Within HSE06, TaNb3Pt12 (Fmm2) (remark: doubtful: it includes the strain energy of another functional's geometry) is found to have a mixing energy relative to TaPt₃ and NbPt₃ in the Pmmn structure of -0.127 meV atom⁻¹.
Within HSE06, Nb1 Pt12 Ta3 (#42) (remark: doubtful: it includes the strain energy of another functional's geometry) is found to have a mixing energy relative to TaPt₃ and NbPt₃ in the Pmmn structure of -0.113 meV atom⁻¹.